Simulation summary

| formula | space group | system | functional | remark | result | experimental value |
|---|---|---|---|---|---|---|
| alpha-stannous oxide | - | atomically thin sheet, thickness of 5 layers | PBE+D3(BJ) | - | ionization potential 4.16 eV | SnO (P4/nmm): ionisation energy = 4.65 eV (film, p-type, measured in air, photoelectron spectroscopy in air) |
| stishovite (silicon dioxide) | - | (110) surface, 14.8 Å thick | GGA-PBEsol | - | EA 4.00 eV | SiO2 (amorphous): electron affinity = 0.9 eV (300 K, approximate) |
| (11-20)-oriented InAlAsSb surface | R3m | 8.8 Å thick | HSE03 | - | ionization potential 5.23 eV | - |
| (11-20)-oriented Ga2NP surface | P3m1 | 3.5 Å thick | r2SCAN+D4 | - | ionization potential 5.73 eV | - |
| Sb3AsN4 | - | sheet | HSE06 hybrid DFT | - | theoretical E_g 2.53 eV | - |
| (10-10)-oriented Hf3Sb2S3 surface | P-62m | 18.7 Å thick | vdW-DF-cx | - | work function Φ 4.25 eV | - |
| In2GaAlN4 | Pm | neutral Al-on-Ga antisite (Al_Ga), supercell of 32 atoms | HSE06 hybrid DFT | - | theoretical largest gap near E_F 1.981 eV; theoretical highest occupied to lowest unoccupied eigenvalue gap 1.981 eV | - |
| potassium hexachloromolybdate(IV) | Fm-3m | (111) surface, 11.2 Å thick | GGA-PBEsol | - | near-Fermi-level density of states (DOS, window half-width ≈ 0.2 eV) 0.609 states/eV per atom; spin polarization near E_F 100 %; maximum local spin moment 1.268 μ_B | - |
| Na6Cl5I | Cmmm | neutral Li interstitial, 24-atom cell, from the pure elements | SevenNet-0+D3(BJ) (machine-learned potential) | - | E_f -0.66 eV | - |
| ordered Cd0.5Hg0.5Te | R3m | - | rVV10 | - | theoretical E_g 0.00 eV | - |
| SiGe2N4 | P21/m | neutral Ge-site vacancy (V_Ge) (site 1 of 2), supercell of 28 atoms | GGA-PBEsol | doubtful | total spin moment m_s of the cell 3.998 μ_B | - |
| delta′-NbN | P63/mmc | - | SCAN | - | near-Fermi-level density of states (DOS, window half-width ≈ 0.4 eV) 0.182 states/eV per atom | - |